Task: estimate the optB88-vdW//rev-vdW-DF2 result for CH₂NH₂(a) → CHNH₂(a) + H(a) on the W(110) facet (remark: not checked against measurements).
Answer: ΔE of reaction with adsorbates at infinite separation -0.35 eV

Task: estimate the rev-vdW-DF2 result for the surface reaction CH₃CCH(ads) → CH₃CC(ads) + H(ads) on the Mo/N-terminated (001) plane of β-Mo₂N (remark: not checked against measurements).
Answer: ΔE of reaction with adsorbates at infinite separation -0.09 eV

Q: What does optB88-vdW//rev-vdW-DF2 give for the reaction SiH3SiH* → SiH3* + SiH* on Ni/Si-terminated NiSi(111) (remark: not checked against measurements)?
A: The ΔE of reaction with adsorbates at infinite separation is -0.92 eV.

Task: estimate the r²SCAN+rVV10//rev-vdW-DF2 result for the reaction HCl* → Cl* + H* on Si-terminated C54-TiSi2(111) precovered with 7.3 Cl per nm² (periodic surface cell of 1.36 square nanometres) (remark: not checked against measurements; the surface itself rearranges; the layer rearranges into a lower form than its reference; an adsorbed state may be short-lived; the layer has a lower arrangement that the search missed; may include a further rebuilding of the surface).
Answer: ΔE of reaction with adsorbates at infinite separation -1.17 eV

Q: What does RPBE//rev-vdW-DF2 give for CH₃CH(a) → CH₂CH(a) + H(a) on the Cu(111) facet (remark: not checked against measurements)?
A: The ΔE of reaction with adsorbates at infinite separation is 0.28 eV.

Task: estimate the rev-vdW-DF2 result for the splitting of cyclo[CH(SiCl)CHCHCHCH] into cyclo[CH(Si)CHCHCHCH] and atomic chlorine on silicon-terminated MnP-type RhSi(011) (all species adsorbed, axes b < a < c) (remark: not checked against measurements).
Answer: ΔE of reaction with adsorbates at infinite separation 0.20 eV

Q: What does HSE06-D3(BJ)//r²SCAN+rVV10 give for the reaction [C2H3O2]* + MoCl5 → Cl* + [C2H3O2]MoCl4 at a full inhibitor layer of acetic acid (bound by AcOH + NH2* → C2H3O2* + NH3; 4.3 per nm²) on amorphous Si3N4 with 4.3 NH2 and 4.3 NH per nm² (1.16 nm² cell) (remark: not checked against measurements; its edge-sharing tetrahedra may be unusually reactive; one patch of a glass that a learned potential made; the slab has a lower form)?
A: The ΔE_rxn (separated reactants → adsorbed products) is -0.39 eV and the energy of the separated products relative to the separated reactants is 0.06 eV.

Task: estimate the RPBE//rev-vdW-DF2 result for the reaction SiHF2* → SiF2* + H* on Mo(110) (remark: not checked against measurements).
Answer: ΔE of reaction with adsorbates at infinite separation -0.09 eV

Q: What does rev-vdW-DF2//r²SCAN+rVV10 give for the etch step H(g) → H (on the site's own Si), with the surface's Ge-Si parted (the first reaction of H• near the Si-Si dimer bond of (*Ge)2(*SiH)SiH; Ge in place of two of the site's Si neighbours) on Si(100) 2×1 with both atoms of every dimer bearing one H (in-plane supercell area: 1.18 nm2) (remark: not checked against measurements)?
A: The energy of the product relative to the separated reactants is -1.29 eV.

Task: estimate the optB88-vdW//rev-vdW-DF2 result for the reaction CoI* → Co* + I* on the Co/Si-terminated CoSi(100) surface (remark: this method puts whole depositions too far uphill).
Answer: ΔE of reaction with adsorbates at infinite separation 0.76 eV

Q: What does optB88-vdW//r²SCAN+rVV10 give for the reaction [CHO2]* + Ru(tmm)(CO)3 → [CHO2]Ru(tmm)(CO)2* + CO (Ru(tmm)(CO)3 = tricarbonyl(trimethylenemethane)ruthenium) at a full inhibitor layer of HCOOH (bound by HCOOH → CHO2* + ½ H2; 7.6 per nm²) on pristine Ru(0001) (1.57 nm² periodic slab model) (remark: not checked against measurements)?
A: The ΔE_rxn (separated reactants → adsorbed products) is 0.84 eV and the energy of the separated products relative to the separated reactants is 1.10 eV.

Task: estimate the optB88-vdW//r²SCAN+rVV10 result for the reaction CoCp(CO)2 → Co(CO)2* + C5H5* (CoCp(CO)2 = dicarbonyl(cyclopentadienyl)cobalt) on bare TiN(100) (1.16 nm² cell) (remark: not checked against measurements).
Answer: ΔE_rxn (separated reactants → adsorbed products) -1.08 eV

Q: What does r²SCAN+rVV10//rev-vdW-DF2 give for WO₂F* → WO₂* + F* on the Si-terminated tetragonal WSi₂(112) surface (remark: this method puts whole depositions too far uphill; the surface itself rearranges)?
A: The ΔE of reaction with adsorbates at infinite separation is -0.55 eV.

Task: estimate the r²SCAN+rVV10//rev-vdW-DF2 result for RhHCl₂(a) → RhCl₂(a) + H(a) on the Rh(111) facet (remark: this method puts whole depositions too far uphill; the slab's lower magnetic state isn't used).
Answer: ΔE of reaction with adsorbates at infinite separation -0.18 eV

Q: What does r²SCAN+rVV10 give for the reaction Hf-O + HCl → Hf-Cl + H-O of one molecule with one Hf-O bond in amorphous HfSiO₄ network (one typical site: 2.11 Å bond, attacked Hf with 6 O neighbors, leaving O with 1 Si and 2 Hf neighbors, angles to the bond 92° and 135°) (remark: this method missed its lab check on reaction energies; a learned potential made the glass; other bonds change too; the search is unsure in glasses with a metal; the attacked bond doesn't fully break)?
A: The overall reaction energy from the free gas molecule and guest-free glass to the product (negative if downhill) is 0.75 eV.

Q: What does r²SCAN+rVV10//rev-vdW-DF2 give for the reaction Ir(acac)3* → Ir(CH3C(O)CC(CH3)O)(acac)2* + H* on Ir(211) (acac: acetylacetonate) (remark: this method puts whole depositions too far uphill)?
A: The ΔE of reaction with adsorbates at infinite separation is -1.89 eV.